BLYP predicts that hexagonal VSi₂ has a m_spin(V) of 0.00 Bohr magnetons.